First-principles data

Ga<sub>4</sub>GeC<sub>4</sub> in P6<sub>3</sub>mc, (10-10)-oriented surface by DFT-r2SCAN -> surface energy γ 1.54 J/m^2
ordered Cd<sub>0.25</sub>Zn<sub>0.75</sub>S in P-43m, (100)-oriented surface by r2SCAN+rVV10 -> surface energy γ 0.84 J/m^2
double perovskite La<sub>2</sub>MnTiO<sub>6</sub>, (11-3)-oriented surface by DFT-r2SCAN -> surface energy γ 1.08 J/m^2
CaY<sub>2</sub>O<sub>4</sub> in Pnma, (102)-oriented surface by DFT-r2SCAN -> surface energy γ 1.24 J/m^2
Ba<sub>4</sub>CdSn<sub>11</sub>O<sub>16</sub> in Pm, (20-1)-oriented surface by DFT-r2SCAN -> surface energy γ 0.45 J/m^2
Cd8Al8BiSb7Te8 in P1, (321) surface by DFT-r2SCAN -> surface energy γ 0.41 J/m^2
ordered Sc<sub>0.25</sub>In<sub>0.75</sub>N in Cm, (010)-oriented surface by DFT-r2SCAN -> surface energy γ 1.56 J/m^2
B2 ZrOs, (100)-oriented surface by DFT (LDA) -> surface energy γ 2.94 J/m^2
CaTa<sub>11</sub>N<sub>12</sub> in R32, (11-20)-oriented surface by DFT-r2SCAN -> surface energy γ 2.31 J/m^2
Fe<sub>3</sub>Ni<sub>6</sub>Ga in P2<sub>1</sub>/m, (101)-oriented surface by DFT-r2SCAN -> surface energy γ 2.31 J/m^2
La3Pt5 in P-62m, (11-21) surface by DFT-r2SCAN -> surface energy γ 1.04 J/m^2
PtIn31Te16Se32 in Cm, (110) surface by r2SCAN+rVV10 -> surface energy γ 0.51 J/m^2
Ga3GeCN3 in Pm, (011) surface by DFT-r2SCAN (remark: may be polar) -> surface energy γ 2.04 J/m^2
Ca<sub>2</sub>YSbO<sub>6</sub> in R-3, (01-12)-oriented surface by DFT-r2SCAN -> surface energy γ 1.26 J/m^2
Gd3Rh2Tl3 in P-62m, (10-10) surface by DFT-r2SCAN -> surface energy γ 0.95 J/m^2
Ca<sub>3</sub>GeN<sub>3</sub> in R-3, (0001)-oriented surface by DFT-r2SCAN -> surface energy γ 1.01 J/m^2